| formula | case | theory | remark | resistance per length, 8 nm wide trench [Ω/μm] | resistance per length, 10 nm wide trench [Ω/μm] | resistance per length, 15 nm wide trench [Ω/μm] | resistance per length, 20 nm wide trench [Ω/μm] | resistance per length, 50 nm wide trench [Ω/μm] |
|---|---|---|---|---|---|---|---|---|
| a polycrystalline bcc Mo interconnect line with a 0.5 nm nonconducting liner | trench twice as deep as wide, 295 K, diffuse walls, grains as long as the conductor is wide | PBEsol + a Boltzmann-Landauer line model | not checked against measurements; some of the line model's inputs missed their lab checks; the grain boundaries' resistance may not be converged | 2210 | 1130 | 353 | 161 | 16.0 |